{"formula": "Sc2CoAl8(100)", "sg": "P4/mmm", "case": "terminated by Sc2CoAl3 over 5 Al", "xc": "r2SCAN meta-GGA", "WF [eV]": 4.10}
{"formula": "Zr6Ru7Al16(110)", "sg": "Fm-3m", "case": "terminated by Zr2Ru3Al8 over 2 Al", "xc": "r2SCAN meta-GGA", "WF [eV]": 4.42}
{"formula": "MoAl5", "sg": "P6322", "case": "(10-10) surface, ending in MoAl3 over MoAl3", "xc": "r2SCAN meta-GGA", "WF [eV]": 4.09}
{"formula": "Co7Ge4", "sg": "P-6m2", "case": "(10-11) surface, ending in Co over Ge and 2 Co", "xc": "r2SCAN meta-GGA", "WF [eV]": 4.62}
{"formula": "Sc2InSe(10-11)", "sg": "P63/mmc", "case": "terminated by In over Sc and Se", "xc": "r2SCAN meta-GGA", "WF [eV]": 3.40}
{"formula": "BiGe4Te5(001)", "sg": "Immm", "case": "terminated by BiTe over Ge", "xc": "r2SCAN+rVV10", "WF [eV]": 4.29}
{"formula": "FeCoAl2(112)", "sg": "I4/mmm", "case": "terminated by FeCoAl2 over FeCoAl2", "xc": "r2SCAN meta-GGA", "WF [eV]": 4.57}
{"formula": "ErZrSb(101)", "sg": "I4/mmm", "case": "terminated by half a plane of Zr over Er", "xc": "r2SCAN meta-GGA", "WF [eV]": 3.12}
{"formula": "Ca2FeNi3Ge4(001)", "sg": "P-4m2", "case": "terminated by half a plane of Ca over Ge", "xc": "r2SCAN meta-GGA", "WF [eV]": 2.16}
{"formula": "Nb2Mn3Ni", "sg": "P63/mmc", "case": "(0001) surface, ending in half a plane of Ni over Nb", "xc": "r2SCAN meta-GGA", "WF [eV]": 3.61}
{"formula": "C14 MoFe2(10-10)", "case": "terminated by Mo2Fe over 2 Fe", "xc": "r2SCAN meta-GGA", "WF [eV]": 4.30}
{"formula": "Sr3InO", "sg": "Pm-3m", "case": "(100) surface, ending in Sr2O over SrIn", "xc": "r2SCAN+rVV10", "WF [eV]": 2.61}
{"formula": "Zr5Ga(001)", "sg": "Cmmm", "case": "terminated by Zr2Ga over 3 Zr", "xc": "r2SCAN meta-GGA", "WF [eV]": 3.50}
{"formula": "Ba2SnTe5(011)", "sg": "Pnma", "case": "terminated by Ba over 2 Te", "xc": "r2SCAN+rVV10", "WF [eV]": 4.46}
{"formula": "PdPtZn(10-1)", "sg": "Pm", "case": "terminated by Pd over Zn and Pt", "xc": "r2SCAN meta-GGA", "WF [eV]": 4.54}
{"formula": "HgGeTe(10-10)", "sg": "P3m1", "case": "terminated by Te over Ge", "xc": "r2SCAN+rVV10", "WF [eV]": 5.04}
{"formula": "Ti2ON(001)", "sg": "P4/mmm", "case": "terminated by TiO over TiN", "xc": "r2SCAN meta-GGA", "WF [eV]": 1.86}
{"formula": "Mo9Se11", "sg": "Cmcm", "case": "(001) surface, ending in 3 Se over 3 Mo", "xc": "r2SCAN meta-GGA", "WF [eV]": 5.49}
{"formula": "MnCo5Al4", "sg": "P4/mmm", "case": "(001) surface, ending in Co over Al, Co, Al, Co, Al, Co and Al", "xc": "r2SCAN meta-GGA", "WF [eV]": 4.38}
{"formula": "IrIn3(010)", "sg": "Pnma", "case": "terminated by In over IrIn", "xc": "r2SCAN meta-GGA", "WF [eV]": 4.00}
{"formula": "LaMnNiGe2(101)", "sg": "I-4m2", "case": "terminated by Mn over Ge", "xc": "r2SCAN meta-GGA", "WF [eV]": 4.06}
{"formula": "Fe2B(010)", "sg": "Fddd", "case": "terminated by Fe over Fe2B2", "xc": "r2SCAN meta-GGA", "WF [eV]": 4.00, "experiment": "Fe2B (I4/mcm): work function = 3.3 eV"}
{"formula": "Ba2AgAu4Sb3(001)", "sg": "P-4m2", "case": "terminated by half a plane of Au over Sb", "xc": "r2SCAN+rVV10", "WF [eV]": 4.89}
{"formula": "Y6In2N(100)", "sg": "Fm-3m", "case": "terminated by Y2In2 over Y4N", "xc": "r2SCAN meta-GGA", "WF [eV]": 3.00}